First-principles data

Sr2Mg2AgAu3Zn2 in C2 by DFT-r2SCAN (remark: doubtful: it includes the strain energy of another functional's geometry) => energy of mixing from SrMgAg2Zn and SrMgAu2Zn in the Imm2 structure -14.03 meV/atom